Y$_{2}$ZnO$_{4}$ (space group R3m) (biaxial ε$_{∥}$ = -4.5%, (11$\bar{2}$0) plane) was studied in revPBE, where its m$_{h}$* (harmonic average over directions) equals 2.119 m_0.